Computed values

compound	system	method	remark	segregation energy from an interstitial site in bulk RuAl (negative if bound) (most stable site) [eV]
H at an interstitial site of the Σ5 (310)[001] symmetrical tilt boundary in CsCl-structured RuAl	one segregated atom for every 0.84 nm² of boundary	r²SCAN	not checked against measurements	-0.46